{"compound": "monolayer MoS2, after adsorbing 8.6 Cl per nm²", "system": "removal of one surface atom as SCl2(g), 1.40 nm² cell", "method": "HSE06//r²SCAN+rVV10", "remark": "not checked against measurements; a rebuilt layer, which a real surface needn't reach; an upper bound", "E_removal (easiest site found, any ligands from the surface) [eV]": 0.94}